Simulation summary

crystal  space group  case  functional  remark  result
amorphous In-Ga oxide (In:Ga = 1:5)  -  nearest metal to an H on metal at an O vacancy holding two H (charge 0)  r2SCAN  such values missed their lab check; a learned potential made the glass  magnitude of the ⁷¹Ga quadrupole coupling constant C_Q, averaged over 4 sites where the metal is Ga 25.8 MHz; minimum magnitude of C_Q(⁷¹Ga) over 4 such Ga sites 13.6 MHz; highest gallium-71 quadrupolar coupling magnitude C_Q across 4 sites where the atom is gallium 34.2 MHz; 1σ dispersion of the absolute quadrupole coupling constant C_Q of gallium-71 over 4 sites occupied by gallium 8.7 MHz
bilayer of α-In2Se3-type Ga2Se3 (fourfold side down) sliding from AbBcA BaAcB to AbBcA CbBaC stacking  -  atomic planes listed from the bottom, A/B/C for anions and a/b/c for cations  optB86b-vdW  not checked against measurements  in-plane lattice parameter a constrained to the monolayer value 3.800 Å
adsorbed Mo(CO)6 on Mo(111)  -  -  detailed balance with unit sticking on rev-vdW-DF2  this method missed its lab check on binding energies  log10 of the desorption rate constant in s⁻¹ at 200 °C -27.4; log10 of the desorption rate constant in s⁻¹ at 300 °C -19.1; log10 of the desorption rate constant in s⁻¹ at 400 °C -13.3
Ga<sub>3</sub>Pd<sub>2</sub>La  No. 191  after r2SCAN structural relaxation  HSE06  -  G/A (ballistic) across (0001) 0.430 ×10¹⁵ S/m²; G/A (ballistic) across (10-10) 0.620 ×10¹⁵ S/m²; G/A (ballistic) across (11-20) 0.637 ×10¹⁵ S/m²; G/A (ballistic) across (10-11) 0.588 ×10¹⁵ S/m²
amorphous indium gallium zinc oxide with an atomic ratio of In:Ga:Zn = 4:2:3  -  In atom (bonded to 6 O; 2.76 Å from the defect) at interstitial H (charge -1; as a hydroxyl; nearest metals Zn at 2.4 Å, Zn at 2.6 Å, Ga at 2.7 Å, In at 2.8 Å and In at 2.8 Å)  HSE06 on r2SCAN geometries  such values missed their lab check, which had only other elements; a learned potential made the glass; metals trap two of the electrons, and in HSE06 such forms are almost never as stable as charge +1  C_Q (e²qQ/h) of ¹¹⁵In -105 MHz
gas-phase ion-pair formation e⁻ + Al(NMe2)3 → Al(NMe2)2⁺ + NMe2⁻ + e⁻  -  -  ωB97M-V//ωB97X-D3(BJ)  not checked against measurements  minimum energy thermochemically required for the reaction at 0 K 9.75 eV
SiO<sub>2</sub>/Si<sub>0.75</sub>Ge<sub>0.25</sub>(001) strained to Si  -  Si dangling bond (backed by two Si and one Ge, a centre of the Pb family) near the interface, 0.9 Å into the Si0.75Ge0.25 from interface 1, total charge +1, reaction: Si-H + H on an anion → bare Si + H2  HISS  one path at one site in one model; an end point may not be fully relaxed; the same calculation in HSE06 missed its lab check  E(TS) − E(neutral DB) − E(H<sub>2</sub>, gas) − E(hole at Si<sub>0.75</sub>Ge<sub>0.25</sub> VBM) 0.27 eV; FS energy vs. bare neutral DB, H<sub>2</sub>(g) and a hole at the Si<sub>0.75</sub>Ge<sub>0.25</sub> VB edge 0.16 eV
clean ruthenium (0001) surface  -  reaction Hf(NMe2)4 → Hf(NMe2)3* + NMe2* (Hf(NMe2)4 = tetrakis(dimethylamido)hafnium) at a full inhibitor layer of iodoethane (bound by EtI → C2H4* + I* + ½ H2; 2.5 per nm²), 1.57 nm² supercell, gas pressure 10 Pa  transition-state theory on r2SCAN+rVV10  not checked against measurements; from a constrained structure, not a true saddle; the inhibitors move aside, over an unknown barrier; with estimated vibrations  log10(A / s⁻¹) for the reaction from the adsorbed state at 250 °C 8.6; decadic logarithm of the rate coefficient in s⁻¹ for reaction out of the adsorbed state at 250 °C -9.1
substrate-free HfO<sub>2</sub> film with a thickness of 6 cation layers, cut parallel to the (001) plane of the polar Pca21 crystal  -  polar axis along c, 1×2 supercell (52 Å²) with 2 OH⁻ adsorbed on the positive surface and 2 H⁺ on the negative surface, 2 Nd substituting for Hf and 1 oxygen vacancy, dopants in the outermost cation layer of the positive polar surface  r2SCAN+rVV10  not checked against measurements; sensitive to the arrangement of H  doping-induced change in the vacuum level difference (positive polar surface minus negative polar surface) -0.40 eV
H-terminated 4H-SiC(000-1) (except at the reaction site)  -  reaction CH3* + H* → CH2* + H2(g) (elimination from an adsorbed fragment; the group's H leaves with the other site's H) at two neighbouring top atoms (C-CH3 and C-H), in-plane supercell area of 0.98 nm²  r2SCAN+rVV10  its k-points omit Γ, so the gap may be too wide  position of the reacted slab's lowest empty electronic state relative to E<sub>vac</sub> after release of any product gas -3.08 eV
polar orthorhombic (Pca21) Hf0.5Zr0.5O2 with Sr on 6.25% of the cation sites and compensating vacancies on 3.12% of the O sites  -  (111) film at +2% biaxial strain, one quasi-random Hf15Zr15Sr2O62 cell, single domain, axis 1 the long one and 3 along the polarization as counted from fluorite  PBEsol  not checked against measurements; the polar phase is strongly distorted; the atoms moved further after the cell was relaxed, which leaves some stress  effective thin-film piezoelectric coefficient d<sub>33</sub>,f (substrate-clamped, along the surface normal) 3.10 pm/V
Pb<sub>3</sub>Lu  No. 221  after r2SCAN structural relaxation  r2SCAN+SOC + Boltzmann transport with a constant mean free path  not checked against measurements  transverse orbital magnetoresistance ratio averaged over three axes for field times mean free path of 100 T nm 1.7 %; transverse orbital magnetoresistance ratio averaged over three axes for field times mean free path of 1000 T nm 32 %; longitudinal orbital magnetoresistance Δρ/ρ at Bℓ = 100 T nm, averaged over three axes 1.3 %; longitudinal orbital magnetoresistance Δρ/ρ at Bℓ = 1000 T nm, averaged over three axes 21 %